Calculated properties

Formula	System	Functional	Average nearest-neighbor distance ⟨d_NN⟩ [Å]	Slab thickness d between the centres of the outermost atoms [Å]	Minimum nearest-neighbour distance [Å]
TiN	(110)-oriented surface, d_slab = 10.5 Å	GGA-PBE	2.060	8.944	1.991